Simulation summary

Task: estimate the Tersoff (force field) result for ordered Si₀.₅Ge₀.₅ [P6̄m2] (+0.8% equibiaxial strain in (101̄0)).
Answer: lowest optical-branch frequency at the BZ center (negative for an imaginary mode) 84.42 cm^-1